Formula	Symmetry	Method	Result
tetragonal AuSmSb₂	P4/nmm, No. 129	r2SCAN+rVV10	real part of the relative permittivity at 633 nm 5.5; ε″(633 nm) 24
orthorhombic Ga₂LaCa	Amm2, No. 38	r2SCAN	B_0 47 GPa
tetragonal GaInAu₂La	P4/nmm, No. 129	r2SCAN	bare intraband plasma frequency ħω_p 4.70 eV; minimum unscreened plasma energy over polarizations 3.38 eV; energy of the lowest-lying plasmon 11.08 eV; −ε_1/ε_2 at 633 nm 0.33; solar absorptance of an opaque sample 39 %; visible light transmission (VLT) through a 10 nm film 31 %
trigonal Ru₂ZnSr₃O₉	P3̄m1, No. 164	r2SCAN	ΔE_f -2.1 eV per atom